{"compound": "ε-LiO₅V₂", "method": "r2SCAN", "density [g/cm3]": 3.412, "average nearest-neighbor distance ⟨dNN⟩ [Å]": 1.777, "a [Å]": 3.571, "b-axis length [Å]": 11.26, "lattice parameter c [Å]": 4.570, "mean bond length between the Li site and its 8 nearest neighbours [Å]": 2.423}
{"compound": "monoclinic HfO₂", "space_group": "C2/m", "method": "r2SCAN", "density [g/cm3]": 8.138, "average nearest-neighbor distance ⟨dNN⟩ [Å]": 1.984, "a [Å]": 13.07, "b-axis length [Å]": 3.950, "lattice parameter c [Å]": 6.961, "β (conventional cell) [°]": 107.1, "measured": "HfO2 (tetragonal, P42/nmc): density = 10010 kg/m³"}